Calculated properties

wurtzite GaN [P63mc], Be on Ga's site next to F on N's site, in its lowest form at each charge by HSE (remark: a charge isn't stable at this strain; not checked against measurements) → CTL (+1/-1) referenced to the valence band edge, +2% in-plane biaxial strain on (001) 3.029 eV